First-principles data

DFT (r2SCAN) run on TmHf5NiGe2 in Amm2 finished: energy of formation = -0.54 eV per atom
hybrid DFT (HSE06) run on Li4O8Ti3 in F222 finished: calculated least direct gap = 3.70 eV
DFT (r2SCAN) run on EuGa3 in Pm-3m finished: volume = 20.3 Å³ per atom
r2SCAN+rVV10 run on AgBr4Na in P-1 finished: volume = 28.7 Å³ per atom
r2SCAN+rVV10 run on CdIn4Sb4Se in R3m finished: density = 5.64 g/cm³, energy above competing phases = 18 meV/atom, cohesive energy = 2.87 eV/atom
the learned potential PET-MAD, at its own relaxed structure and not DFT's run on HfSeW in P4/nmm finished: volume in a learned potential, at its own relaxed structure = 19.74 Å³ per atom, formation energy in a learned potential, at its own relaxed structures = -0.727 eV per atom, energy above rivals in a learned potential, at its own relaxed structures = 140 meV per atom
DFT (r2SCAN) run on ClILa in C2/m finished: density = 4.41 g/cm³, energy above competing phases = 43 meV/atom, cohesive energy = 4.20 eV/atom
r2SCANh run on Cl3Fe in R-3c finished: energy of formation = -1.11 eV per atom [measured: Cl3Fe (BiI3 type, R-3): formation enthalpy -95.46 kcal/mol, or -1.035 eV/atom (298 K)]
DFT (r2SCAN) run on B2O6TiV in R-3 finished: largest atomic moment = 2.05 μB, magnetisation = 0.38 T, lead of parallel spins over the best other order = 17 meV per magnetic atom
DFT (r2SCAN) run on Os4Ir in R3m finished: energy of formation = 0.02 eV per atom
DFT (r2SCAN) run on Al5MoTi4 in P4/m finished: net moment = 0.03 μB per atom
DFT (r2SCAN) run on GeP2Sr in I-4m2 finished: energy of formation = -0.55 eV per atom
DFT (r2SCAN) run on Be7Mn5 in P-3m1 finished: energy of formation = -0.14 eV per atom
PBE0 run on KCO2F in Pna21 finished: energy of formation = -1.90 eV per atom
hybrid DFT (HSE06) run on B2Bi3Cs5S10 in P2/m finished: calculated least direct gap = 2.34 eV
r2SCAN+rVV10 run on Fe2Cl5 in C2/m finished: density = 3.09 g/cm³, energy above competing phases = 21 meV/atom, cohesive energy = 3.47 eV/atom, states at Fermi level = 0.61 per eV per atom
DFT (PBE) run on Ba3Ir4Sn4 in I-43m finished: volume = 25.9 Å³ per atom
DFT (r2SCAN) run on AlLiTe2 in P3m1 finished: density = 4.00 g/cm³, energy above competing phases = 117 meV/atom, cohesive energy = 3.17 eV/atom
r2SCAN+U run on CrF6Fe in Fm-3m finished: volume = 14.1 Å³ per atom
hybrid DFT (HSE06) run on K4Ag2Te in R-3m finished: volume = 44.3 Å³ per atom
PBE0 run on Ca4F30Nb2Zr3 in C2/m finished: energy of formation = -3.81 eV per atom
DFT (r2SCAN) run on EuNaNbO5Rb in P4/nmm finished: density = 5.33 g/cm³, energy above competing phases = -36 meV/atom, cohesive energy = 5.49 eV/atom
r2SCAN+rVV10 run on FHoO in P63mc (remark: 4f moments left out) finished: net moment = 0.00 μB per atom
r2SCAN+rVV10 run on Mn3O6Rb in Cmcm finished: largest atomic moment = 3.16 μB, magnetisation = 0.00 T, lead of parallel spins over the best other order = -46 meV per magnetic atom